LAK on r2SCAN geometries predicts that a Zn atom (bonded to 4 O; 2.89 Å from the defect) at interstitial H (charge -1; as a hydroxyl; nearest metals Zn at 2.3 Å, Zn at 2.4 Å, Ga at 2.4 Å, Zn at 2.7 Å and Zn at 2.9 Å) in amorphous In-Ga-Zn-O (In:Ga:Zn = 1:3:6) (remark: such values missed their lab check; a learned potential made the glass; metals trap two of the electrons, and in HSE06 such forms are almost never as stable as charge +1) has a ⁶⁷Zn quadrupole coupling C_Q (eQV_zz/h) of 17.7 MHz.

transition-state theory with Eckart tunneling on CCSD(T)//ωB97X-D3(BJ) predicts that the gas-phase protolysis SiBr4 + CH3OH → SiBr3OCH3 + HBr (remark: the same calculation in ωB97M-V missed its lab check on rates; its basis overbinds saddles with such heavy atoms, so the barrier is probably too low) has a base-10 logarithm of the limiting high-pressure rate constant k∞ in cm³ molecule⁻¹ s⁻¹ at 100 °C of -23.2, a base-10 logarithm of the limiting high-pressure rate constant k∞ in cm³ molecule⁻¹ s⁻¹ at 200 °C of -21.2, a base-10 logarithm of the limiting high-pressure rate constant k∞ in cm³ molecule⁻¹ s⁻¹ at 300 °C of -20.0 and a base-10 logarithm of the limiting high-pressure rate constant k∞ in cm³ molecule⁻¹ s⁻¹ at 400 °C of -19.0.

r2SCAN+rVV10 gives SrHfO3 perovskite with 2 Nb on Hf sites and 1 strontium vacancy per 8 f.u. (lowest arrangement found, stress-free, space group P1, pseudocubic axes a ≤ b ≤ c) (remark: not checked against measurements; includes local shifts around the defects) a mean Hf polar displacement along the a axis of 0.005 Å, a site-averaged Hf polar displacement δb of 0.004 Å and an average polar displacement of Hf along c of 0.019 Å.

HSE06-D3(BJ)//r2SCAN+rVV10 predicts that the reaction O-H* + O-Hf(C5H5)(NMe2)2* → (O)2Hf(C5H5)(NMe2)* + HNMe2 (later ligand exchange; following O-H* + HfCp(NMe2)3 → O-Hf(C5H5)(NMe2)2* + HNMe2; the grafted Hf is bonded to two O of the surface) on hydroxylated monoclinic HfO2(-111), with 2.3 terminal OH and 2.3 bridging OH per nm² (1.31 nm² cell) (remark: r2SCAN+rVV10 missed its lab check on barriers; a higher saddle may lie on the way) has an activation energy of 0.93 eV, an Eb,rev referenced to the adsorbed products of 0.54 eV and a maximum uphill energy along the full pathway through desorption, from any state to any later one of 0.98 eV.

CCSD(T)//ωB97X-D3(BJ) gives the SH⁻ + SiCl fragmentation channel in DEA to gaseous SiCl(SH) (remark: not checked against measurements) a thermochemical threshold Eth(0 K) of 1.37 eV.

transition-state theory on optB88-vdW//r2SCAN+rVV10 (no better than guessing on published processes) gives the initial uptake of tricarbonyl(trimethylenemethane)ruthenium after the inhibitor butanal (100 Pa; a full layer wherever it stays) on bare Ru(0001) surface relative to amorphous Al2O3 with 7.2 OH nm⁻² (precursor at 10 Pa) (remark: r2SCAN+rVV10 missed its lab check on sticking probabilities; first steps on ideal surfaces, not a film's selectivity; one patch of a glass that a learned potential made; the limits are for a further step that takes 1 s or no time; the slab has a lower form; this approach missed its lab check on selectivity; uptake on Al2O3 is rough; uptake on Ru(0001) may be too high) a lower bound on log10 of the ratio of uptake rates, Ru(0001) to Al2O3, at 150 °C of -2.8, a lower bound on log10 of the ratio of uptake rates, Ru(0001) to Al2O3, at 250 °C of -2.2, a lower bound on log10 of the ratio of uptake rates, Ru(0001) to Al2O3, at 350 °C of -1.7, a maximum log10 ratio of uptake rates, Ru(0001) over Al2O3, at 150 °C (upper bound) of 0.6, a maximum log10 ratio of uptake rates, Ru(0001) over Al2O3, at 250 °C (upper bound) of 0.6 and a maximum log10 ratio of uptake rates, Ru(0001) over Al2O3, at 350 °C (upper bound) of 1.5.

ωB97M-V//ωB97X-D3(BJ) gives the gas-phase dissociation SnCl2(py) → SnCl(py) + Cl (py: pyridine) (remark: not checked against measurements) a D_0 of 4.13 eV.

dielectric-dependent r2SCAN hybrid on r2SCAN geometries predicts that the 30° Shockley partial in CdTe in F-43m (Burgers vector 1/6⟨112⟩, line along ⟨110⟩, glide plane (111), lowest core structure found, dipole array with cores 22 Å apart) (remark: not checked against measurements) has an average line energy of the Cd- and Te-terminated dislocation cores, sum of core, elastic strain and fault terms of 0.211 eV/Å.

HSE06 hybrid DFT predicts that C on Si's site next to interstitial F in diamond cubic Si in Fd-3m (charge 0, spin 1/2, about Cs symmetry, nucleus: Si with 1 F at 1.83 Å, 1 C at 1.95 Å and 2 Si at 2.38 to 2.39 Å, with the most spin) (remark: this charge is never the stable one; probably depends on the cell's size; the isotropic part lacks core polarization) has a ²⁹Si HFC Axx (principal value of smallest magnitude) of -115 MHz, an intermediate-magnitude principal value of the ²⁹Si hyperfine tensor of -115 MHz and a largest-magnitude principal component of A(²⁹Si) of -170 MHz.

HSE06 (relaxed in HSE06) predicts that interstitial F in amorphous In-Ga-Zn-O with an In:Ga:Zn atomic ratio of 1:2:1 (at a site where it rests at charge -1 as a fluoride ion, with F bonded to Ga at 2.18 Å, In at 2.19 Å, Zn at 2.49 Å, Fermi level at the conduction band minimum, against ½F2) (remark: a learned potential made the glass; not checked against measurements; one site in one model) has a defect formation energy E^f[X^q] for q = -1 of -3.07 eV.

HSE06 on r2SCAN+rVV10 geometries gives Lu-substituted wurtzite Ga0.75Sc0.25N (8.33% cation-site substitution) (stress-free, one quasi-random Ga32Sc12Lu4N48 cell) (remark: this method missed its lab check) a calculated electronic band gap (counting any defect levels) of 3.56 eV.

ωB97M-V//ωB97X-D3(BJ) gives e + MoBr2(CO)4 → CO + MoBr2(CO)3+ + 2e (dissociative ionization, gas phase) (remark: not checked against measurements) a thermochemical threshold Eth(0 K) of 9.18 eV.